Calculated properties

[CCSD(T)//ωB97X-D3(BJ)] gas-phase dissociative electron attachment e⁻ + Ta(NEt)Br3 → Ta(NEt)Br2⁻ + Br (remark: not checked against measurements; a ground state's spin is unsure): reaction threshold energy from thermochemistry at 0 K = 2.62 eV
[r²SCAN+rVV10//rev-vdW-DF2] dissociation of adsorbed SiBrI into SiBr* and I* on Si-terminated C54 TiSi2(111) (remark: the same calculation in rev-vdW-DF2 missed its lab check; no saddle, as the path falls straight to the products): E_max(proposed path) − E(adsorbed reactant) = 0.26 eV
[r²SCAN+rVV10] H/Ge(110) at a coverage of one H on every top-layer Ge atom, etch step (*Ge)(*GeH)GeF2 + HF(g) → (*GeH)GeF3 + *GeH (HF breaking the Ge-Ge back bond; once the site has reacted with 1 HF), 1.36 nm² cell (remark: its k-points omit Γ, so the gap may be too wide): highest occupied level of the slab relative to the vacuum level before reaction = -5.24 eV, lowest unoccupied level of the slab relative to the vacuum level before reaction = -3.19 eV
[RPBE on rescaled r²SCAN geometries] NbP (I41md), free-standing 0.67 nm thick (100) film, 4 atomic layers, with 2.6 N atoms/nm² adsorbed in an ordered layer on the top face, 300 K, current along [010] (remark: not checked against measurements; functionals differ widely on its moments): width-normalized ballistic conductance = 3.67 G₀/nm, G_ballistic/A = 0.422 ×10¹⁵ S/m², specific ballistic conductance (G/A) divided by its bulk value = 6.80, conductivity ratio σ/σ_bulk assuming equal, constant relaxation times = 3.00, ballistic conductance normalized to the clean-film value in the same crystallographic direction = 0.897
[a mean-field microkinetic model on rev-vdW-DF2 (worse than guessing on published processes)] thermal ALD of Co on Co(0001) from Co(iPr-amd)2, then AlH3(N(CH3)3), doses: 10 Pa for 2 s then 100 Pa for 10 s, with 5 s purges, iPr-amd: N,N'-diisopropylacetamidinate (remark: this model missed its lab check; the precursor already loosens a ligand as it lands; the model has no sink for the precursor's carbon, so any that stays limits growth; saturation is unsure, as dense layers rebuild the surface; the cycles deposit an excess of the co-reactant's metal, with solid AlN favoured; the co-reactant alone keeps depositing its own metal): net Co loading per cycle at T = 100 °C = 0.00 atoms/nm², net Co loading per cycle at T = 200 °C = 0.00 atoms/nm²
[HSE06 on r²SCAN geometries] amorphous Ga2O3, O atom (bonded to 3 Ga at 1.86 to 2.09 Å), defect-free, quenched sample 5 (remark: such values missed their lab check; a learned potential made the glass; the sign means little, as η is near 1): ¹⁷O quadrupolar coupling constant C_Q = -4.54 MHz
[PBEsol on r²SCAN+rVV10 geometries] a shorted capacitor of polar (Pca21) Hf0.5Zr0.5O2 (001) between W(110) electrodes, 8 cation planes thick, ordered alloy, bcc W strained to fit the film, abrupt single-domain model, polarization counted from cubic fluorite, with Sr in place of all the outermost cations and 1 O removed for each outermost cation at its top interface, polarized toward the top interface (remark: not checked against measurements; the film became distorted at an interface): change in conduction band offset at the top electrode relative to the stoichiometric interface = 0.55 eV
[optB86b-vdW on r²SCAN geometries] NbAl3 (I4/mmm), Co migration by the vacancy mechanism, on Al's site, paired with a vacancy of Al (remark: the same calculation in r2SCAN missed its lab check): diffusion activation energy at constant vacancy concentration = 1.35 eV
[collision-limit rate theory on ωB97M-V//ωB97X-D3(BJ)] the gas-phase ligand exchange WH(O)2Cl + BH3 → WH2(O)2 + BH2Cl (remark: not checked against measurements; no saddle was found, and the real rate may be far lower; the pair may be trapped as a complex): log10 k_∞ at 100 °C (upper limit, k_∞ in cm³ molecule⁻¹ s⁻¹) = -16.1, log10 k_∞ at 200 °C (upper limit, k_∞ in cm³ molecule⁻¹ s⁻¹) = -14.6, log10 k_∞ at 300 °C (upper limit, k_∞ in cm³ molecule⁻¹ s⁻¹) = -13.6, log10 k_∞ at 400 °C (upper limit, k_∞ in cm³ molecule⁻¹ s⁻¹) = -12.9
[transition-state theory on RPBE with PBEsol's prefactor] one W adatom on the Rh(111) surface biaxially compressed by 1.5% (remark: not checked against measurements): jump rate per path along the easiest diffusion direction at 25 °C = 270000 s⁻¹, jump rate per path along the easiest diffusion direction at 100 °C = 6.9e+06 s⁻¹, jump rate per path along the easiest diffusion direction at 250 °C = 2.8e+08 s⁻¹, jump rate per path along the easiest diffusion direction at 400 °C = 2.2e+09 s⁻¹
[rev-vdW-DF2] HCOOH on Br-precovered Mo(321) (6.3 Br/nm²), 1.11 nm² cell: sum of net atomic Bader charges over the adsorbate = -1.01 e, ΔΦ (after minus before adsorption) = -0.05 eV, highest harmonic wavenumber of the adsorbate = 3199 cm-1
[hybrid DFT (HSE06)] 4H-carborundum (P63mc, No. 186), complex formed by a substitutional Be impurity at the Si site and a substitutional vanadium impurity at the Si site, 4H polytype, charge 0, spin 1/2, on the hexagonal site of Si and the quasi-cubic site of Si, about C1 symmetry, nucleus: V with 4 C at 1.85 to 1.97 Å, part of the defect, 4.45 Å from the atom with the most spin (remark: not checked against measurements): eQV_zz/h (⁵¹V) = -3.64 MHz, quadrupole asymmetry parameter = 0.65
[hybrid DFT (HSE06)] zinc-blende SiGe, W in an interstitial position (W(i)), an ordered alloy, charge +1, spin 1/2, about C3v symmetry, nucleus: W with 4 Si at 2.44 to 2.52 Å and 6 Ge at 2.79 to 2.87 Å, part of the defect and with the most spin (remark: transition-metal guests' couplings missed their lab check; sensitive to the k-mesh; rough, as it's sensitive to the k-mesh; the orbital term is left out, and may be large; the isotropic part lacks core polarization; in a test radical the isotropic part was over 25% off the all-electron value): anisotropic ¹⁸³W hyperfine coupling constant b (A∥ = a + 2b) = 9.41 MHz
[DFT (r2SCAN)] amorphous ternary oxide containing indium and gallium in a mole ratio of 3 to 1, O atom (bonded to 1 In and 2 Ga at 1.90 to 2.08 Å), defect-free, quenched sample 7 (remark: such values missed their lab check; a learned potential made the glass): ¹⁷O quadrupolar coupling constant C_Q = 5.06 MHz, η (EFG) = 0.27
[r²SCAN+rVV10] regular Hf–O bond near the a-HfO2/monolayer WSe2 interface, 2.4 Å into the amorphous HfO2 from interface 1, total charge 0, reaction: Hf-O + HF → Hf-F + H-O (remark: one path at one site in one model; only H's modes are counted, with one too many at the saddle; not checked against measurements): ZPE correction to the forward barrier (H) = -0.043 eV, ΔZPE of the forward barrier for D = -0.031 eV, zero-point energy correction to the reverse barrier for hydrogen = -0.071 eV, zero-point contribution to the barrier of the back reaction with deuterium = -0.050 eV, ZPE correction to ΔE_rxn with ordinary hydrogen (protium) = 0.028 eV, ZPE correction to the reaction energy (D) = 0.020 eV
[HSE06 on r²SCAN geometries] amorphous In-Ga oxide (In:Ga = 2:1), In atom (bonded to 6 O; 3.30 Å from the defect) at interstitial H (charge +1; as a hydroxyl; nearest metals In at 2.5 Å, In at 2.6 Å, In at 2.7 Å, In at 2.7 Å and Ga at 3.2 Å) (remark: such values missed their lab check, which had only other elements; a learned potential made the glass; the sign means little, as η is near 1): ¹¹⁵In NMR quadrupolar coupling parameter C_Q = 225 MHz
[HSE06 on r²SCAN geometries] amorphous ternary oxide containing indium and zinc in a mole ratio of 1 to 2, O atom (neighbours Zn at 2.01 Å (which has 4 O), Zn at 2.01 Å (5 O), In at 2.14 Å (6 O), In at 2.22 Å (6 O); 3.49 Å from the defect) at an O vacancy holding one H (charge +1; as H on metal; the missing O was bonded to 2 In and 2 Zn; nearest metals Zn at 1.9 Å, In at 2.1 Å, In at 2.2 Å, Zn at 2.7 Å and Zn at 3.4 Å) (remark: such values missed their lab check; a learned potential made the glass; includes a lasting rearrangement of the glass): ¹⁷O quadrupolar coupling constant C_Q = 1.91 MHz, η (EFG) = 0.30
[r²SCAN+rVV10] clean mixed-dimer 2×4 reconstruction of GaP(001), reaction AsH2C(CH3)3(g) → AsHC(CH3)3* + H* (dissociative adsorption; AsHC(CH3)3 goes to the Ga atom and H to the P atom) at the two atoms of one dimer (bare Ga and bare P), 2.36 nm² cell (remark: this method missed its lab check on barriers): activation energy from the adsorbed state = 0.87 eV, ΔE_TS (vs. separated reactants) = -0.04 eV, E_a,rev = 1.12 eV
[detailed balance with unit sticking on optB88-vdW//rev-vdW-DF2] SiCl2 adsorbate on the Si termination of HfSi(210) (axis convention b < c < a) (remark: the same calculation in rev-vdW-DF2 missed its lab check on binding energies): log10 of the rate constant for desorption in s⁻¹ at 200 °C = -10.1, log10 of the rate constant for desorption in s⁻¹ at 300 °C = -5.4, log10 of the rate constant for desorption in s⁻¹ at 400 °C = -2.2
[HSE06 on r²SCAN geometries] amorphous ternary oxide containing indium and zinc in a mole ratio of 1 to 5, O atom (bonded to 4 Zn; 3.33 Å from the defect) at an O vacancy with one H 2.6 Å away (charge +1; as H on metal; the missing O was bonded to 1 In and 3 Zn; the metals nearest to the vacant site are Zn at 2.4 Å, Zn at 2.6 Å, Zn at 2.7 Å, In at 2.9 Å and Zn at 3.1 Å) (remark: such values missed their lab check; a learned potential made the glass; includes a lasting rearrangement of the glass): ¹⁷O quadrupolar coupling constant C_Q = -2.69 MHz
[r²SCAN+rVV10] zinc blende Al0.67Sc0.33N with Ca on 2.08% of the cation sites and Ti on 2.08% of the cation sites, stress-free, one quasi-random Al30Sc16TiCaN48 cell: mean net Bader charge of Al = 2.48 e, mean net Bader charge of Sc = 1.86 e, mean net Bader charge of Ca = 1.41 e, mean net Bader charge of Ti = 2.02 e, mean net Bader charge of N = -2.24 e
[DFT (r2SCAN)] hexagonal vanadium aluminium carbide (P63/mmc, No. 194), Zn diffusing by the vacancy mechanism, on Al's site, paired with a vacancy of Al (remark: not checked against measurements): E_b(solute–vacancy), with E_b > 0 for attraction = -0.05 eV
[RPBE//rev-vdW-DF2] NH3 adsorbed on Ir(100), 1.19 nm² cell (remark: at best metastable in rev-vdW-DF2; a forced packing, past saturation): average adsorption energy per adsorbate at a coverage of 8.4 nm⁻² (negative if bound) = 0.09 eV
[r²SCAN+rVV10 + harmonic transition-state theory on rescaled r²SCAN geometries and vibrations] hexagonal Ti2AlN (P63/mmc, No. 194), interstitial Cl diffusion, in the slowest direction, along [001] (remark: not checked against measurements; one saddle of the network is mostly a move of host atoms, with an assumed prefactor; most of the impurity would be trapped at vacancies, so a measured diffusivity would be lower): log10 diffusivity (m²/s, T = 100 °C) = -76.1, log10 diffusivity (m²/s, T = 400 °C) = -44.6, log10 diffusivity (m²/s, T = 800 °C) = -30.0, diffusion activation energy Q (from the slope of the Arrhenius plot at 400 °C) = 5.22 eV, common logarithm of the diffusion frequency factor D₀ in m²/s at 400 °C = -5.5